DFT results

## Si vacancy near the interface of nitrided SiO2 on Si(110), 8.4 Å on the Si side of interface 1, site bonded to 4 Si atoms
HSE06 results
remark: one site in one model
total spin magnetization in charge state -1: 1 Bohr magnetons
closest Si–Si distance across the vacancy at charge -1: 2.72 Å
peak single-atom spin from Hirshfeld population analysis, on Si, in the -1 charge state: 0.24 Bohr magnetons